Computed values

* gas-phase reaction ScCl3(OMe2) → ScCl3 + Me2O: a collision-limit estimate on r²SCAN-D4//PBE0-D3(BJ) (remark: not checked against measurements) log10 of an upper bound on the high-pressure rate constant in s⁻¹ (200 °C) 2.1, log10 of an upper bound on the high-pressure rate constant in s⁻¹ (300 °C) 4.7, log10 of an upper bound on the high-pressure rate constant in s⁻¹ (400 °C) 6.6
* gas-phase reaction Fe(CO)4(PF3) → Fe(CO)4 + PF3: a collision-limit estimate on ωB97M(2)//PBE0-D3(BJ) (remark: not checked against measurements; far from the other functionals; a ground state's spin is unsure) log10 of an upper bound on the high-pressure rate constant in s⁻¹ (200 °C) -8.3, log10 of an upper bound on the high-pressure rate constant in s⁻¹ (300 °C) -3.4, log10 of an upper bound on the high-pressure rate constant in s⁻¹ (400 °C) 0.0